Simulation summary

According to RPBE, W-doped Rh(111)/bcc Ta(110) coincidence interface (one impurity atom per 0.75 nm², near-coincidence match of 6:5 surface cells, in-plane rotation 19.5°, misfit accommodated by straining the tantalum -0.4% and -2.4%) (remark: the same calculation in r2SCAN missed its lab check; an idealized interface, with no sites tried inside the Ta; the conductor would break within itself first) has a ΔW_sep per solute atom (Rice-Wang), solute on the Rh fracture surface, negative for embrittlement of -0.48 eV.

At the harmonic transition-state theory on rev-vdW-DF2 level, the reaction Ir(MeCp)(cod)* + O* → Ir(cod)* + cyclo[C(CH3)(O)CHCHCHCH]* on Ir(111) precovered with 7.4 O per nm² (1.61 nm² cell, cod: 1,5-cyclooctadiene) (remark: this method missed its lab check on clean surfaces' barriers; includes a transfer of charge that depends on the cell, and is probably overstated; the barrier may be too high, as the path starts above the reactants' lowest state; the path may rise further; only an estimate, as no saddle converged; may be too fast, as any rise to the separated fragments isn't counted) shows a base-10 logarithm of the per-site forward rate constant in s⁻¹ at 200 °C and unit coverages of -16.0, a base-10 logarithm of the per-site forward rate constant in s⁻¹ at 300 °C and unit coverages of -10.9 and a base-10 logarithm of the per-site forward rate constant in s⁻¹ at 400 °C and unit coverages of -7.3.

According to LAK on r²SCAN geometries, an O atom (bonded to 2 Ga; to 3 Ga without the defect; 2.95 Å from the defect) at an O vacancy holding two H (charge +2; as one H on metal and a hydroxyl; the missing O was bonded to 3 Ga; nearest metals Ga at 1.7 Å, Ga at 2.1 Å, Ga at 2.9 Å, Ga at 3.3 Å and Ga at 3.4 Å) in glassy Ga2O3 (remark: such values missed their lab check; a learned potential made the glass) has a C_Q (e²qQ/h) of ¹⁷O of 5.21 MHz.

According to DFT (r2SCAN), an O atom (bonded to 1 In and 2 Ga; to 1 In, 2 Ga and 1 Zn without the defect; 2.38 Å from the defect) at interstitial H (charge +1; as a hydroxyl; nearest metals Zn at 2.5 Å, In at 2.7 Å, Zn at 2.7 Å, In at 2.8 Å and Ga at 3.1 Å) in amorphous 2:3:1 indium-gallium-zinc oxide (remark: not checked against measurements; a learned potential made the glass; includes a lasting rearrangement of the glass; without the cell's charged background, about 0.2 eV higher per unit of positive charge; with the core hole its sign may differ) has an initial-state O 1s core-level binding energy shift relative to the O average in the defect-free film of -0.70 eV and an initial-state O 1s core-level shift (CLS) from the same atom's binding energy in the pristine structure of -0.20 eV.

At the r²SCAN+rVV10 level, the reaction Zn(C2H5)2(g) + H* → ZnC2H5* + C2H6(g) (exchange with a surface group; the molecule's C atom bonds to the surface group's H atom, and the rest of the molecule stays on the surface) at a surface In atom on H-terminated InN(0001) (H coverage of 3/4 monolayer, surface supercell of 1.30 nm²) (remark: not checked against measurements) shows an adsorption energy before reaction, E(adsorbed) − E(separated) of -1.18 eV and an E(separated products) − E(separated reactants) of -1.52 eV.

At the rev-vdW-DF2 level, Ru(chd)(CO)3 adsorbed on Ru(10-15) (chd: 1,3-cyclohexadiene) (remark: some starts fell apart, so it may be short-lived) shows a change in zero-point energy upon adsorption of -0.1 eV, a net Bader charge of the adsorbate of -0.99 e and an adsorption-induced work function shift Δφ for a surface area of 1.69 nm² per adsorbate of -0.25 eV.

According to DFT (r2SCAN), P bound to the Mo vacancy in Mo3Al [Pm-3n, cubic] (P coordinated by 11 Mo and 1 Al, one Al displaced from its lattice site onto the Mo sublattice) has a Bader charge on P of -1.16 e and a P Bader volume of 16.6 Å3.

According to r²SCAN ΔSCF on r²SCAN+rVV10 geometries, an N atom (bonded to 2 C and Si, and to Ti of the surface) of intact adsorbed trimethyl(pyrrolidino)silane on hydroxyl-covered anatase TiO2(001) with a terminal OH density of 4.7 × 10¹⁴ cm⁻² (θ = 0.78 nm⁻²) (remark: its lab check passed, but had no case like this; the real surface's full reconstruction is left out; at best metastable, as a reacted form is lower) has a N 1s core ionization energy (relative to the vacuum level of the surface with no adsorbate, calibrated using one experimental peak) of 403.88 eV.

At the DFT (PBEsol) level, polar orthorhombic (Pca21) Hf0.25Zr0.75O2 with Ba on 3.12% of the cation sites and compensating vacancies on 1.56% of the O sites (stress-free, one quasi-random Zr24Hf7BaO63 cell, lowest unconstrained path found for polarization reversal in 32 formula units) (remark: not checked against measurements) shows a ΔEsw (switching barrier) of 49.5 meV per formula unit.

According to DFT (r2SCAN), an O atom (bonded to 2 In and 2 Zn; 2.80 Å from the defect) at an O vacancy with one H 2.1 Å away (charge -1; as H on metal; the missing O was bonded to 2 In and 2 Zn; the metals nearest to the vacant site are Zn at 1.7 Å, In at 2.0 Å, Zn at 2.3 Å, In at 2.6 Å and Zn at 2.6 Å) in amorphous In-Zn oxide (In:Zn = 1:3) (remark: such values missed their lab check; a learned potential made the glass; it may ionize in a larger cell; metals trap two of the electrons, and in HSE06 such forms are almost never as stable as charge +1) has a C_Q (e²qQ/h) of ¹⁷O of 4.28 MHz and an EFG asymmetry parameter η of 0.44.

At the DFT (PBEsol) level, antipolar orthorhombic (Pbca) HfO2 with Y on 6.25% of the cation sites and compensating vacancies on 1.56% of the O sites (clamped to the polar phase's (001) plane at +3% biaxial strain, in its own lowest orientation, one quasi-random Hf30Y2O63 cell) (remark: not checked against measurements) shows a relative energy (polar Pca2_1 film = 0) of -24.0 meV per formula unit.

At the DD-PBE0 on HSE06 geometries level, an Os atom occupying a Zr lattice site in monoclinic ZrO2 (charge +3, spin 1/2, about C1 symmetry, nucleus: Os with 7 O at 1.82 to 2.20 Å, part of the defect and with the most spin) shows a ∫(ρ↑ − ρ↓) dV over the atom's Voronoi cell of 0.647 electrons.

According to DFT (PBEsol), atomic H_ads on the (111) face of Rh [Fm-3m, cubic] (H in a mid-terrace fcc site on unreconstructed vicinal (332), coordinated to 3 terrace Rh, close-packed B-type steps (triangular microfacet), terrace width 12.3 Å, one H per 8.0 Å of step) has a height h above the ideal (unrelaxed) terrace of 0.93 angstrom and a shortest H-Rh interatomic distance of 1.84 angstrom.

According to transition-state theory with Eckart tunneling on r²SCAN-D4//ωB97X-D3(BJ), the gas-phase silylation reaction Hf(N(CH3)2)4 + SiH2Cl2 → Hf(N(CH3)2)3(SiHCl2) + HN(CH3)2 (remark: not checked against measurements; part of the path wasn't followed, so the barrier may be higher) has a log₁₀ of the rate coefficient in cm³ molecule⁻¹ s⁻¹ at 100 °C in the high-pressure limit of -23.7, a log₁₀ of the rate coefficient in cm³ molecule⁻¹ s⁻¹ at 200 °C in the high-pressure limit of -22.1, a log₁₀ of the rate coefficient in cm³ molecule⁻¹ s⁻¹ at 300 °C in the high-pressure limit of -21.0 and a log₁₀ of the rate coefficient in cm³ molecule⁻¹ s⁻¹ at 400 °C in the high-pressure limit of -20.2.

At the LAK on r²SCAN geometries level, an O atom (bonded to 2 In and 1 Ga; 2.77 Å from the defect) (the lower in coupling of 2 such) at an O vacancy (charge +2; the missing O was bonded to 2 In and 1 Ga; nearest metals Ga at 2.1 Å, In at 2.4 Å, In at 2.4 Å, In at 3.5 Å and Ga at 3.7 Å) in amorphous 3:2:1 indium-gallium-zinc oxide (remark: such values missed their lab check; a learned potential made the glass) shows a C_Q (e²qQ/h) of ¹⁷O of 3.28 MHz.

According to RPBE//rev-vdW-DF2, the reaction Al(CH3)2Cl* → Al(CH3)Cl* + CH3* on Al-terminated γ-TiAl(110) precovered with 8.8 Cl per nm² (1.37 nm² cell) (remark: the layer has a lower arrangement that the search missed; the barrier may be far too high, as the path may not begin at the reactant's lowest pose; the saddle has no imaginary mode on a rigid slab; the surface itself rearranges; counts from the reactant's rearranged layer; the top may be too high, as its layer is in a higher form than the reactant's; the search may have missed a lower arrangement of the layer; may include a further rebuilding of the surface; the layer is metastable; the saddle is mainly another motion than the bond's breaking) has a transition-state energy referenced to the vapour-phase reactant of 3.59 eV.

At the HSE06 ΔSCF level, a Si atom (bonded to 2 N at 1.64 to 1.66 Å and 1 Si at 2.26 Å; 1.7 Å from the defect's centre; 4.6 Å into the amorphous Si3N4 from the interface at the Ga face (0001) of GaN) at an N vacancy (charge +1; 5.1 Å into the amorphous Si3N4 from the interface at the Ga face (0001) of GaN) in a stack of Si3N4 on the polar faces of GaN (remark: atoms' shifts narrowly missed their lab check; one small model of the interface; includes a wider rearrangement of the stack; atoms move off their sites; a lower structure may be missing; the frozen core made Si's shifts 12% too large in test molecules) shows an EB(Si 2p, with defect) − EB(Si 2p, same atom without defect) of 0.21 eV.

At the r²SCAN on r²SCAN+rVV10 geometries level, one N2 molecule in GeO2 with an amorphous structure (at one cell's bottleneck, in a ring of 7 Ge and 7 O atoms, centred 2.2 Å from the nearest atom of the undisturbed glass, closest contact N to O 2.55 Å) (remark: not checked against measurements; a learned potential made the glass) shows an activation energy of permeability (peak of the lowest-barrier path across the glass, gas-phase reference) of 0.91 eV and an Ea for diffusion (highest transition state on the easiest route through the glass vs. the most stable site) of 0.93 eV.

According to LAK ΔSCF on r²SCAN geometries, a hydroxyl's O at interstitial H (charge -1; with two electrons trapped on metals) in amorphous InGaZnO4 (remark: a learned potential made the glass; without the cell's charged background, about 0.2 eV higher per unit of positive charge; some sites may ionize in a larger cell; some sites aren't minima in HSE06; most sites include a lasting rearrangement of the glass; most sites are probably less stable than at charge +1) has a mean O 1s core-level binding-energy shift over 64 sites (relative to the O mean in the defect-free film) of 1.21 eV, an O 1s BE shift vs. the defect-free film's O mean (lowest of 64 sites) of 0.07 eV, a ΔBE(O 1s) relative to the O mean in the defect-free film (max of 64 sites) of 2.33 eV and an O 1s BE shift vs. the defect-free film's O mean (average of the 5 sites with 2 Ga as bonded neighbors) of 1.57 eV.

According to rev-vdW-DF2//r²SCAN+rVV10, SiH3(NMe2) adsorbed on Ge(100)-(2×1), with one SH and one H on each dimer, and every SH on the same side of the row (coverage 0.78 per nm², reacted: SiC2H10N (with H from the surface, unbound)) (remark: not checked against measurements; other products may be lower) has an adsorption energy with surface reaction, referenced to the gas-phase molecule (exothermic negative) of -0.66 eV.

At the DFT (r2SCAN) level, an O atom (bonded to 2 Ga and 1 Zn at 1.83 to 2.01 Å) in amorphous gallium zinc oxide with an atomic Ga:Zn ratio of 2:1 (sample 5, generated by quenching, no defect introduced) (remark: such values missed their lab check; a learned potential made the glass) shows a C_Q (e²qQ/h) of ¹⁷O of 5.15 MHz and an EFG asymmetry parameter η of 0.32.

According to r²SCAN on HSE06 geometries, Ru on Si's site in 4H-SiC [P63mc] (4H polytype, charge +1, spin 1/2, on the hexagonal site of Si, about C1 symmetry, nucleus: Si with 4 C at 1.87 to 1.90 Å, 3.11 Å from the atom with the most spin) (remark: sensitive to the k-mesh; rough, as it's sensitive to the k-mesh; the isotropic part lacks core polarization) has an isotropic HFCC of ²⁹Si of -18.1 MHz and an axial component b of the ²⁹Si hyperfine tensor (A∥ = a + 2b) of -2.56 MHz.

According to RPBE//rev-vdW-DF2, SiH2I2(ads) → SiH2I(ads) + I(ads) over F-precovered (12.3 per nm²) Ru/Si-terminated RuSi(110) of the CsCl type (in-plane cell area 0.97 nm²) (remark: the surface itself rearranges; the layer rearranges into a lower form than its reference; an adsorbed state may be short-lived; it may split as it lands; the layer has a lower arrangement that the search missed; counts from the reactant's rearranged layer; the top may be too high, as its layer is in a higher form than the reactant's; may include a further rebuilding of the surface; only an estimate, as no saddle converged; further bonds break past the saddle; the reactant is unbound in this method, so this means little) has a forward activation barrier from the adsorbed reactant of 2.02 eV.

According to ωB97M-V/SMD//B3LYP-D4, the cleavage by aqueous HCl of the Sn–N bond in a Sn(OH)3-NHSn(OH)3 cluster modeling the oxidized surface of tin nitride (3 more waters included explicitly, 1 mol dm⁻³ etchant with its components already associated, metal first takes up the new ligand) (remark: this method missed its lab check; the metal has fewer neighbors than in many solids, so may react far more easily than its film; the metal may hold too few waters; ωB97M-V's barriers on metals are below measured ones; forms with a further bridge, which can be much lower, were left out) has a gas-phase electronic energy term in the Gibbs free energy barrier ΔG‡ at 25 °C of 46.7 kJ mol⁻¹, a continuum solvation contribution to ΔG‡ at 25 °C of 15.9 kJ mol⁻¹, a ZPE contribution to ΔG‡ at 25 °C of 4.0 kJ mol⁻¹, a finite-temperature enthalpy correction to the Gibbs free energy barrier (without ZPVE) at 25 °C of -3.8 kJ mol⁻¹ and an entropic component of the activation free energy (−TΔS, 25 °C) of 8.1 kJ mol⁻¹.